When P21212 Pd7Se4(110) on R-3m SrCN2(01-12) is calculated with r2SCAN+rVV10, the minimum distance across the interface d$_{min}$ is 2.17 angstrom and the interfacial dipole is 1.72 eV.
We ran r2SCAN+rVV10 on Fd-3m LaPt2(100) on P-4m2 AlInAs2(100) [zincblende (110)] and found that its minimum distance across the interface d$_{min}$ is 2.45 angstrom and its interfacial dipole is -2.18 eV.
When the rhombohedral Ni$_{3}$Se$_{2}$(01$\bar{1}$2)/tetragonal CdGeAs$_{2}$(101) interface is calculated with r2SCAN+rVV10, the minimum distance across the interface d$_{min}$ is 2.28 angstrom and the interfacial dipole is 0.31 eV.
We ran r2SCAN+rVV10 on the tetragonal TaO$_{2}$(110)/cubic PbTiO$_{3}$(100) interface and found that its minimum distance across the interface d$_{min}$ is 1.91 angstrom and its interfacial dipole is 0.54 eV.
When the β-Mo$_{2}$N(001)/cubic Sc$_{2}$O$_{3}$(100) interface is calculated with r2SCAN+rVV10, the minimum distance across the interface d$_{min}$ is 1.96 angstrom and the interfacial dipole is 1.46 eV.
When the cubic Ir(111)/monoclinic Nb$_{2}$O$_{5}$(100) interface is calculated with r2SCAN+rVV10, the minimum distance across the interface d$_{min}$ is 2.04 angstrom and the interfacial dipole is -0.12 eV.
We ran r2SCAN+rVV10 on the γ′-Cu$_{3}$Al(001)/tetragonal K$_{2}$PdCl$_{4}$(111) interface and found that its minimum distance across the interface d$_{min}$ is 2.25 angstrom and its interfacial dipole is -0.11 eV.
We ran r2SCAN+rVV10 on the cubic Co$_{2}$MnSi(111)/monoclinic MnPS$_{3}$(001) interface and found that its minimum distance across the interface d$_{min}$ is 2.09 angstrom and its interfacial dipole is -1.07 eV.
We ran r2SCAN+rVV10 on Pmmn CuTe(001) on I-42m Cu2ZnGeS4(103) and found that its minimum distance across the interface d$_{min}$ is 2.63 angstrom and its interfacial dipole is -0.53 eV.
When P-6m2 TaN(10-10) on R3m InSe(0001) is calculated with r2SCAN+rVV10, the minimum distance across the interface d$_{min}$ is 3.27 angstrom and the interfacial dipole is 0.02 eV.
When the tetragonal Nb$_{5}$Te$_{4}$(100)/orthorhombic antiperovskite Sr$_{3}$SiO(100) interface is calculated with r2SCAN+rVV10, the minimum distance across the interface d$_{min}$ is 3.40 angstrom and the interfacial dipole is 1.95 eV.
When I4/mmm TaNi2(001) on Fm-3m SrS(100) is calculated with r2SCAN+rVV10, the minimum distance across the interface d$_{min}$ is 2.44 angstrom and the interfacial dipole is 2.92 eV.
We ran r2SCAN+rVV10 on the tetragonal SrNb$_{4}$O$_{6}$(001)/cubic CdTe(100) interface and found that its minimum distance across the interface d$_{min}$ is 2.55 angstrom and its interfacial dipole is -2.34 eV.
We ran r2SCAN+rVV10 on Fd-3m Pd13Te3(111) on P63mc BeO(10-10) and found that its minimum distance across the interface d$_{min}$ is 2.25 angstrom and its interfacial dipole is 0.29 eV.
We ran r2SCAN+rVV10 on the hexagonal NiAs(10$\bar{1}$0)/monoclinic Ta$_{2}$O$_{5}$(100) interface and found that its minimum distance across the interface d$_{min}$ is 3.03 angstrom and its interfacial dipole is -0.59 eV.
When the L10 NbIr(100)/monoclinic Y$_{2}$SiO$_{5}$(11$\bar{1}$) interface is calculated with r2SCAN+rVV10, the minimum distance across the interface d$_{min}$ is 1.99 angstrom and the interfacial dipole is 2.09 eV.